Calculated properties

interstitial O near the interface of HfO2/SiO2 on Si(001), 0.1 Å into the amorphous SiO2 from interface 2, the first interface of SiO2 with HfO2, bonded to 1 Hf + 1 O + 1 Si at charge 0, bonded to 1 Hf + 1 Si at charge -2, Fermi level at the VBM of Si, against O2 molecules by HISS (remark: one site in one model; its depth differs with its charge; not checked against measurements) -> formation energy (charge -1) 0.68 eV
cyclo[CCCCHCHCH] adsorbed on Si-terminated tetragonal WSi2(112) precovered with 14.5 Si per nm², cell cross-section 1.24 nm^2 by optB88-vdW//rev-vdW-DF2 (remark: the same calculation in rev-vdW-DF2 missed its lab check on clean surfaces; the surface itself rearranges; the layer rearranges into a lower form than its reference; the search may have missed a lower arrangement of the layer) -> formation energy (against CH4(g) and H2(g)) 6.29 eV, change in adsorption energy from the clean surface (positive if weaker) -0.28 eV
interstitial O near the interface of Al2O3 on cation-terminated In0.5Ga0.5As(001), 0.7 Å into the In0.5Ga0.5As from interface 2, the lower cation-terminated (001) face of In0.5Ga0.5As against Al2O3, bonded to 1 As + 1 In at charge +2, bonded to 1 Al + 1 Ga + 1 In at charge -2, Fermi level at the VBM of In0.5Ga0.5As, against O2 molecules by r²SCAN (remark: one site in one model; includes a wider rearrangement of the stack; the defect moves or rebonds away from this site; not converged with the cell's size; its depth differs with its charge; not checked against measurements) -> formation energy (charge -1) -0.77 eV
extra H atom at an interstitial site near the amorphous Al2O3/amorphous Si3N4 interface, a-Si3N4 at 4.0 Å from interface 2, q = +1 with 1 bonded N, q = -1 with 1 bonded N, Fermi level at EV of amorphous Si3N4, against gas-phase H2 molecules by r²SCAN (remark: one site in one model; the H stays a proton, with its electrons on the stack's own atoms; not checked against measurements) -> formation energy (charge 0) 2.00 eV, formation energy (charge -1) 1.88 eV
extra O atom at an interstitial site near the amorphous HfO2/amorphous SiO2 interface, 1.3 Å into the amorphous HfO2 from interface 1, bonded to 3 Hf at charge +1, bonded to 1 Hf + 1 Si at charge -2, Fermi level at the VBM of amorphous HfO2, against O2 molecules by HISS (remark: one site in one model; includes a wider rearrangement of the stack; not converged with the cell's size; its depth differs with its charge; not checked against measurements) -> formation energy (charge -1) 4.11 eV, formation energy (charge -2) 5.54 eV
adsorbed SiH3SiH2 on the Si-terminated (110) surface of Mo3Si at a preadsorbed Si coverage of 8.9 atoms nm⁻², cell cross-section 1.35 nm^2 by rev-vdW-DF2 (remark: this method missed its lab check on clean surfaces) -> formation energy (against SiH4(g) and H2(g)) -0.87 eV
SiH2CH3 adsorbed at 2.4 (CH3)3CN nm⁻² precoverage on the Si-terminated tetragonal MoSi2(112) surface, cell cross-section 1.65 nm^2 by r²SCAN+rVV10//rev-vdW-DF2 (remark: the same calculation in rev-vdW-DF2 missed its lab check on clean surfaces) -> formation energy (against CH4(g), SiH4(g) and H2(g)) -0.12 eV
O-site F dopant in amorphous InGaZnO (In/Ga/Zn = 10/1/1), for EF at the conduction band minimum and ½F2 and ½O2 reservoirs, at the oxygen site formerly bound to gallium at 1.86 and 1.87 Å and zinc at 1.97 Å by HSE06 (relaxed in HSE06) (remark: a learned potential made the glass; not checked against measurements; one site in one model; includes a lasting rearrangement of the glass) -> formation energy (charge +1) -1.73 eV
nitrogen atom adsorbed on Al/Co-terminated CoAl (110) with Al precoverage of 14.3 per nm², cell cross-section 0.91 nm^2 by r²SCAN+rVV10//rev-vdW-DF2 (remark: the same calculation in rev-vdW-DF2 missed its lab check on clean surfaces; the surface itself rearranges; the slab's lower magnetic state isn't used) -> formation energy (against NH3(g) and H2(g)) -0.79 eV, change in adsorption energy from the clean surface (positive if weaker) -0.81 eV
As vacancy near the interface of In0.5Ga0.5P strained in-plane to the GaAs(001) lattice, 2.1 Å into the GaAs from interface 1, at a site bonded to 4 Ga, Fermi level at the VBM of GaAs, against grey As by HISS (remark: one site in one model; includes a wider rearrangement of the stack; not checked against measurements) -> formation energy (charge -2) 6.81 eV
atomic H adsorbed on Ru/Si-terminated CsCl-type RuSi(110) precovered with 10.3 H per nm², cell cross-section 0.97 nm^2 by RPBE//rev-vdW-DF2 (remark: the same calculation in rev-vdW-DF2 missed its lab check on clean surfaces; an adsorbed state may be short-lived) -> formation energy (against H2(g)) 0.03 eV, change in adsorption energy from the clean surface (positive if weaker) 0.12 eV
atomic Ta adsorbed on Si-terminated TaSi2(10-12) precovered with 5.2 Cl per nm², 1.53 nm² cell by r²SCAN+rVV10//rev-vdW-DF2 (remark: the same calculation in rev-vdW-DF2 missed its lab check on clean surfaces; the surface itself rearranges) -> formation energy (against Ta(s)) 1.65 eV, change in adsorption energy from the clean surface (positive if weaker) 0.78 eV